Formula  Space group  System  expt.  Method  Remark  Result
S4Sb2Sr3Te2  No. 166  neutral Te_i center, cell size N_atoms = 33  -  r2SCAN+rVV10  -  calculated widest gap near the Fermi level 0.813 eV; calculated gap between filled and empty levels 0.813 eV
Rb2MnBr4  I4/mmm  -  -  HSEsol  -  calculated widest gap near the Fermi level 4.459 eV; calculated gap between filled and empty levels 4.459 eV; largest spin moment on one atom 4.507 μB
F6HSnTl  No. 1  Nb_Sn center, site fraction 1/4  -  r2SCAN  -  calculated widest gap near the Fermi level 3.559 eV; calculated gap between filled and empty levels 0.888 eV
CaCuLaSe2Te  No. 63  -  -  LDA  -  calculated widest gap near the Fermi level 0.702 eV; calculated gap between filled and empty levels 0.702 eV
Al4As3Sb  No. 8  Si_As center (site 3 of 4), site fraction 1/12  -  r2SCAN  -  calculated widest gap near the Fermi level 1.145 eV; calculated gap between filled and empty levels 0.000 eV
K3NaMo2O8  P-3m1  -  -  r2SCANh  -  calculated widest gap near the Fermi level 6.014 eV; calculated gap between filled and empty levels 6.014 eV
GeS2 (germanium disulfide)  No. 137  In_Ge center, site fraction 1/18  undoped GeS2 (phase not stated): band gap = 3.4 eV  HSE06+D3(BJ)  doubtful: the k-mesh, or the interpolation on it, may be too coarse  calculated widest gap near the Fermi level 1.999 eV
Ba4As2ClI  P2/m  Se substituting for Cl, 1 in 4  -  PBEsol  -  calculated widest gap near the Fermi level 0.850 eV; calculated gap between filled and empty levels 0.000 eV
AlNaP2S6  No. 43  neutral Al_Na center, cell size N_atoms = 40  -  DD-RSH-CAM  doubtful  calculated widest gap near the Fermi level 2.492 eV
BrH2I3Y2  No. 156  -  -  B1WC  -  calculated widest gap near the Fermi level 3.823 eV; calculated gap between filled and empty levels 3.823 eV
Cu2ZnGeTe4  I-42m  -  -  SCAN0  doubtful  calculated widest gap near the Fermi level 1.082 eV; calculated gap between filled and empty levels 1.082 eV
YSO  Cmce  neutral O interstitial, 36-atom cell  -  RS-DDH  -  calculated widest gap near the Fermi level 2.605 eV; calculated gap between filled and empty levels 2.605 eV
CuSe7SiY3  No. 173  I_Se center (site 2 of 3), site fraction 1/14  -  PBEsol  -  calculated widest gap near the Fermi level 1.365 eV; calculated gap between filled and empty levels 0.000 eV
As2BaO8Ti  No. 147  neutral V_As center, cell size N_atoms = 36  -  r2SCAN  -  calculated widest gap near the Fermi level 1.607 eV; calculated gap between filled and empty levels 1.607 eV
Cd5MgTe6  No. 115  Cl_Te center (site 1 of 3), site fraction 1/12  -  PBEsol+D3(BJ)  -  calculated widest gap near the Fermi level 0.603 eV; calculated gap between filled and empty levels 0.000 eV
Al7As3P4  No. 8  C_As center (site 1 of 3), site fraction 1/6  -  HSE06  -  calculated widest gap near the Fermi level 1.750 eV; calculated gap between filled and empty levels 0.000 eV